First-principles data

At the r²SCANh level, Ac3CdP3Te [R3m] shows a computed smallest direct gap of 1.33 eV, a ρ_calc of 6.59 g cm⁻³ and an energy above the convex hull of competing phases of 48 meV/atom.

At the BEEF-vdW, on RPBE's structures level, the (131) surface of C49 TiSi2 [Cmcm] (slab: large) shows an adsorption energy ΔE_Cl calculated with the BEEF-vdW functional of -1.54 eV, a BEEF-vdW-computed energy of adsorption for OH of -1.01 eV and a chlorine adsorption energy minus OH adsorption energy calculated with the BEEF-vdW functional of -0.53 eV.

According to r²SCAN+rVV10, GaTaW8Se3S15 [P-3m1] has a ρ_calc of 7.43 g cm⁻³, an energy above the convex hull of competing phases of 39 meV/atom and a cohesion energy of 5.59 eV/atom.

At the DFT (r2SCAN) level, the point defect H(i) in HfTi2N3 [Cmmm] shows a binding energy for single-H insertion of -2.00 eV, a volume occupied by a single inserted H atom of 3.0 Å^3 and a change in total magnetization of the cell upon insertion of one H atom of 0.00 μB.

According to the study of a defect (r²SCAN+rVV10, against HSE06's band edges), the point defect B(C) in RbScAl4CTeSe5 [Cm] has a defect formation enthalpy at mid-gap E_F under the growth conditions most favourable to the defect of 0.78 eV.

At the DFT (r2SCAN) level, Sr4Al6O12Te [I-43m] shows a cell volume per atom of 18.0 Å3/atom.

According to hybrid DFT (HSE06), AgZnBeAlTe4 [Pc] has a computed smallest direct gap of 2.60 eV.

According to r²SCAN+rVV10, Ni2Se3 [P-31c] has a bulk modulus B of 76 GPa.

According to B3LYP, LuCu16B15S32 [P-4] has a formation energy of -0.47 eV/atom.

At the DFT (r2SCAN) level, Ti4Ag4C3 [R-3m] shows a modulus of rigidity of 72 GPa and an E-modulus of 184 GPa.

At the DFT (r2SCAN) level, Mn31ReN32 [Pm-3m] shows a ρ_calc of 6.56 g cm⁻³, an energy above the convex hull of competing phases of 22 meV/atom, a cohesion energy of 4.63 eV/atom and a total density of states (TDOS) at E_F of 0.30 per eV per atom.

According to HSE06+D3, LaMgNTe [R3m] has a formation energy of -1.35 eV/atom.